When Y₂Pt₃Al₄Si [No. 115] is calculated with r2SCAN, the number of electrons in occupied 4d states per Y atom is 2.0, the Y 4d-band center vs. E_F (occupied states) is -2.53 eV, the number of electrons in occupied 5d states per Pt atom is 9.0, the Pt 5d-band center vs. E_F (occupied states) is -4.01 eV, the number of electrons in occupied 3p states per Al atom is 2.2 and the Al 3p-band center vs. E_F (occupied states) is -3.64 eV.
We ran r2SCAN on Ti₂Ta₈Ru [No. 12] and found that its number of electrons in occupied 3d states per Ti atom is 2.9, its Ti 3d-band center vs. E_F (occupied states) is -1.31 eV, its number of electrons in occupied 5d states per Ta atom is 4.0, its Ta 5d-band center vs. E_F (occupied states) is -1.89 eV, its number of electrons in occupied 4d states per Ru atom is 7.2 and its Ru 4d-band center vs. E_F (occupied states) is -2.97 eV.
We ran r2SCAN on Bi7Ta3O18 [C2/m] and found that its number of electrons in occupied 6s states per Bi atom is 1.8, its DOS-weighted average of E − E_VBM over occupied Bi 6s states is -8.34 eV, its number of electrons in occupied 6p states per Bi atom is 1.3, its DOS-weighted average of E − E_VBM over occupied Bi 6p states is -3.91 eV, its number of electrons in occupied 5d states per Ta atom is 2.3 and its DOS-weighted average of E − E_VBM over occupied Ta 5d states is -4.32 eV.
We ran r2SCAN+rVV10 on Ta3Te4Se2 [C2/m] and found that its number of electrons in occupied 5d states per Ta atom is 4.1, its Ta 5d-band center vs. E_F (occupied states) is -2.81 eV, its number of electrons in occupied 5s states per Te atom is 1.8, its Te 5s-band center vs. E_F (occupied states) is -11.43 eV, its number of electrons in occupied 5p states per Te atom is 4.2 and its Te 5p-band center vs. E_F (occupied states) is -3.10 eV.
When C9H20ClO3PV [P-1] is calculated with r2SCAN+rVV10, the number of electrons in occupied 3p states per P atom is 1.8, the DOS-weighted average of E − E_VBM over occupied P 3p states is -6.14 eV, the number of electrons in occupied 2p states per O atom is 4.7, the DOS-weighted average of E − E_VBM over occupied O 2p states is -4.35 eV, the number of electrons in occupied 3p states per Cl atom is 5.6 and the DOS-weighted average of E − E_VBM over occupied Cl 3p states is -2.61 eV.
When Sr₂InRh₃O₈ [No. 160] is calculated with r2SCAN, the number of electrons in occupied 2p states per O atom is 5.0 and the DOS-weighted average of E − E_VBM over occupied O 2p states is -4.20 eV.
We ran r2SCAN on BiCmO3 [C2/m] and found that its Cm 5f orbital occupancy per atom is 7.1, its ε_5f − E_VBM (Cm, occupied states) is -0.94 eV, its number of electrons in occupied 2p states per O atom is 4.9 and its DOS-weighted average of E − E_VBM over occupied O 2p states is -2.84 eV.
When Sr2Ni3IrSn4 [P-4m2] is calculated with r2SCAN, the number of electrons in occupied 3d states per Ni atom is 9.0, the Ni 3d-band center vs. E_F (occupied states) is -1.71 eV, the number of electrons in occupied 5d states per Ir atom is 8.3, the Ir 5d-band center vs. E_F (occupied states) is -2.58 eV, the number of electrons in occupied 5s states per Sn atom is 1.5 and the Sn 5s-band center vs. E_F (occupied states) is -7.68 eV.
We ran r2SCAN on Cu₃Ag [No. 129] and found that its number of electrons in occupied 3d states per Cu atom is 9.8, its Cu 3d-band center vs. E_F (occupied states) is -2.91 eV, its number of electrons in occupied 4d states per Ag atom is 9.9 and its Ag 4d-band center vs. E_F (occupied states) is -5.03 eV.
When In3Ga12Sn [P4/mmm] is calculated with r2SCAN, the number of electrons in occupied 5s states per In atom is 1.1, the In 5s-band center vs. E_F (occupied states) is -4.71 eV, the number of electrons in occupied 5p states per In atom is 1.7, the In 5p-band center vs. E_F (occupied states) is -4.20 eV, the number of electrons in occupied 4s states per Ga atom is 1.3 and the Ga 4s-band center vs. E_F (occupied states) is -5.24 eV.
When YbAu₂In₄ [No. 11] is calculated with r2SCAN, the number of electrons in occupied 5d states per Yb atom is 1.9, the Yb 5d-band center vs. E_F (occupied states) is -3.67 eV, the number of electrons in occupied 4f states per Yb atom is 13.8, the Yb 4f-band center vs. E_F (occupied states) is -0.34 eV, the number of electrons in occupied 5d states per Au atom is 9.5 and the Au 5d-band center vs. E_F (occupied states) is -5.27 eV.
When Rb₂AgTaSe₄ [No. 70] is calculated with r2SCAN+rVV10, the number of electrons in occupied 4p states per Rb atom is 6.0, the DOS-weighted average of E − E_VBM over occupied Rb 4p states is -10.59 eV, the number of electrons in occupied 4d states per Ag atom is 9.8, the DOS-weighted average of E − E_VBM over occupied Ag 4d states is -3.59 eV, the number of electrons in occupied 5d states per Ta atom is 3.8 and the number of electrons in occupied 4p states per Se atom is 4.7.
We ran r2SCAN on La₂IrAg [No. 62] and found that its number of electrons in occupied 5d states per La atom is 2.2, its La 5d-band center vs. E_F (occupied states) is -2.19 eV, its number of electrons in occupied 4f states per La atom is 0.2, its La 4f-band center vs. E_F (occupied states) is -2.11 eV, its number of electrons in occupied 5d states per Ir atom is 8.0 and its Ir 5d-band center vs. E_F (occupied states) is -2.56 eV.
We ran r2SCAN on RuPt₈ [No. 139] and found that its number of electrons in occupied 4d states per Ru atom is 7.0, its Ru 4d-band center vs. E_F (occupied states) is -3.26 eV, its number of electrons in occupied 5d states per Pt atom is 8.9 and its Pt 5d-band center vs. E_F (occupied states) is -3.51 eV.
When Ca₂Cu₃Ga₅ [No. 115] is calculated with r2SCAN, the number of electrons in occupied 3d states per Cu atom is 9.8, the Cu 3d-band center vs. E_F (occupied states) is -3.25 eV, the number of electrons in occupied 4s states per Ga atom is 1.2, the Ga 4s-band center vs. E_F (occupied states) is -6.39 eV, the number of electrons in occupied 4p states per Ga atom is 2.5 and the Ga 4p-band center vs. E_F (occupied states) is -3.18 eV.
We ran r2SCAN+rVV10 on C₁₃H₉MnNO₅ [No. 74] and found that its number of electrons in occupied 2p states per C atom is 2.5, its DOS-weighted average of E − E_VBM over occupied C 2p states is -6.27 eV, its number of electrons in occupied 2p states per O atom is 4.7 and its DOS-weighted average of E − E_VBM over occupied O 2p states is -4.78 eV.
We ran r2SCAN on La₅ScZn₆ [No. 71] and found that its number of electrons in occupied 3d states per Zn atom is 9.9 and its Zn 3d-band center vs. E_F (occupied states) is -7.16 eV.
When ZrCuGeAs [P4/nmm] is calculated with r2SCAN, the number of electrons in occupied 4p states per Ge atom is 3.2, the Ge 4p-band center vs. E_F (occupied states) is -3.34 eV, the number of electrons in occupied 4s states per As atom is 1.7, the As 4s-band center vs. E_F (occupied states) is -11.36 eV, the number of electrons in occupied 4p states per As atom is 3.3 and the As 4p-band center vs. E_F (occupied states) is -4.11 eV.
When Mg₆Zn₂Sn [No. 71] is calculated with r2SCAN, the number of electrons in occupied 3d states per Zn atom is 10, the Zn 3d-band center vs. E_F (occupied states) is -7.78 eV, the number of electrons in occupied 5s states per Sn atom is 1.8, the Sn 5s-band center vs. E_F (occupied states) is -7.71 eV, the number of electrons in occupied 5p states per Sn atom is 4.2 and the Sn 5p-band center vs. E_F (occupied states) is -3.02 eV.
When Cu2Ag [I4/mmm] is calculated with r2SCAN, the number of electrons in occupied 3d states per Cu atom is 9.8, the Cu 3d-band center vs. E_F (occupied states) is -2.92 eV, the number of electrons in occupied 4d states per Ag atom is 9.9 and the Ag 4d-band center vs. E_F (occupied states) is -4.92 eV.
When LaCuSb2 [P4/nmm] is calculated with r2SCAN+rVV10, the number of electrons in occupied 5d states per La atom is 2.3, the La 5d-band center vs. E_F (occupied states) is -2.66 eV, the number of electrons in occupied 4f states per La atom is 0.2, the La 4f-band center vs. E_F (occupied states) is -1.52 eV, the number of electrons in occupied 3d states per Cu atom is 9.8 and the Cu 3d-band center vs. E_F (occupied states) is -3.06 eV.
When GeV₄Te₄S₄ [No. 216] is calculated with r2SCAN, the number of electrons in occupied 4s states per Ge atom is 1.4, the DOS-weighted average of E − E_VBM over occupied Ge 4s states is -9.71 eV, the number of electrons in occupied 4p states per Ge atom is 2.5, the number of electrons in occupied 3d states per V atom is 3.8, the DOS-weighted average of E − E_VBM over occupied V 3d states is -1.80 eV and the number of electrons in occupied 5s states per Te atom is 1.8.
We ran r2SCAN on Ca2CuTaO6 [P21/m] and found that its number of electrons in occupied 3d states per Cu atom is 9.1, its Cu 3d-band center vs. E_F (occupied states) is -2.79 eV, its number of electrons in occupied 5d states per Ta atom is 2.4, its Ta 5d-band center vs. E_F (occupied states) is -4.13 eV, its number of electrons in occupied 2p states per O atom is 5.1 and its O 2p-band center vs. E_F (occupied states) is -2.54 eV.
When YPdPt₂Si₂ [No. 164] is calculated with r2SCAN, the number of electrons in occupied 4d states per Y atom is 2.0, the Y 4d-band center vs. E_F (occupied states) is -3.01 eV, the number of electrons in occupied 4d states per Pd atom is 9.3, the Pd 4d-band center vs. E_F (occupied states) is -3.92 eV, the number of electrons in occupied 5d states per Pt atom is 8.9 and the Pt 5d-band center vs. E_F (occupied states) is -4.59 eV.
We ran r2SCAN on Ta₂Nb₅Al [No. 139] and found that its number of electrons in occupied 5d states per Ta atom is 3.9, its Ta 5d-band center vs. E_F (occupied states) is -1.78 eV, its number of electrons in occupied 4d states per Nb atom is 4.3, its Nb 4d-band center vs. E_F (occupied states) is -1.77 eV, its number of electrons in occupied 3p states per Al atom is 2.3 and its Al 3p-band center vs. E_F (occupied states) is -2.53 eV.
When Ta2MoSeS5 [Cm] is calculated with r2SCAN+rVV10, the number of electrons in occupied 5d states per Ta atom is 3.8, the number of electrons in occupied 4d states per Mo atom is 5.1, the Mo 4d-band center vs. E_F (occupied states) is -2.91 eV, the number of electrons in occupied 4p states per Se atom is 4.3, the Se 4p-band center vs. E_F (occupied states) is -2.78 eV and the number of electrons in occupied 3p states per S atom is 4.4.
When Pt2HfGe [Cmcm] is calculated with r2SCAN, the number of electrons in occupied 5d states per Pt atom is 8.9, the Pt 5d-band center vs. E_F (occupied states) is -4.32 eV, the number of electrons in occupied 5d states per Hf atom is 2.9, the Hf 5d-band center vs. E_F (occupied states) is -3.49 eV, the number of electrons in occupied 4s states per Ge atom is 1.4 and the Ge 4s-band center vs. E_F (occupied states) is -10.26 eV.
When BaNiPdSb₂ [No. 119] is calculated with r2SCAN, the number of electrons in occupied 5p states per Ba atom is 6.0, the Ba 5p-band center vs. E_F (occupied states) is -13.59 eV, the number of electrons in occupied 3d states per Ni atom is 9.0, the Ni 3d-band center vs. E_F (occupied states) is -1.46 eV, the number of electrons in occupied 4d states per Pd atom is 9.4 and the Pd 4d-band center vs. E_F (occupied states) is -3.39 eV.
When Sc₆Zr₂O [No. 12] is calculated with r2SCAN, the number of electrons in occupied 3d states per Sc atom is 1.8, the Sc 3d-band center vs. E_F (occupied states) is -0.92 eV, the number of electrons in occupied 4d states per Zr atom is 3.1, the Zr 4d-band center vs. E_F (occupied states) is -1.02 eV, the number of electrons in occupied 2p states per O atom is 5.0 and the O 2p-band center vs. E_F (occupied states) is -6.34 eV.
We ran r2SCAN on Sc₄MgRu₂Ga [No. 166] and found that its number of electrons in occupied 3d states per Sc atom is 1.9, its Sc 3d-band center vs. E_F (occupied states) is -1.80 eV, its number of electrons in occupied 4d states per Ru atom is 7.6, its Ru 4d-band center vs. E_F (occupied states) is -1.99 eV, its number of electrons in occupied 4s states per Ga atom is 1.2 and its Ga 4s-band center vs. E_F (occupied states) is -6.77 eV.
We ran r2SCAN on Cu₃VTe₃Se [No. 160] and found that its number of electrons in occupied 5p states per Te atom is 4.5, its DOS-weighted average of E − E_VBM over occupied Te 5p states is -3.13 eV, its number of electrons in occupied 4p states per Se atom is 4.6 and its DOS-weighted average of E − E_VBM over occupied Se 4p states is -3.80 eV.
We ran r2SCAN on Nb₄V₃Rh [No. 123] and found that its number of electrons in occupied 4d states per Nb atom is 4.3, its Nb 4d-band center vs. E_F (occupied states) is -2.04 eV, its number of electrons in occupied 3d states per V atom is 3.9, its V 3d-band center vs. E_F (occupied states) is -1.28 eV, its number of electrons in occupied 4d states per Rh atom is 8.1 and its Rh 4d-band center vs. E_F (occupied states) is -3.52 eV.